Simulation summary

Compound, Space group, Method, Enthalpy of formation [eV/atom]
CuZnNiTeO6, Ibca, r²SCAN, -1.2
AlB2-type YB₂, #191, r2SCAN+rVV10, -0.7
BaIn₂O₄, #227, r²SCAN, -2.1
LiCaY₃GeS₄, #8, HSEsol, -1.9